{"formula": "H2O adsorbed on the hydroxylated monoclinic HfO2 (-111) surface (2.3 terminal OH/nm² and 2.3 bridging OH/nm²)", "case": "intact molecule, surface coverage 0.76 nm^-2", "xc": "r²SCAN+rVV10", "shortest interfacial O-Hf bond, adsorbate O to substrate Hf [Å]": 2.29, "shortest H···O hydrogen-bond distance in O-H···O, adsorbate as donor [Å]": 1.65, "largest O-H bond length change upon adsorption [Å]": 0.047}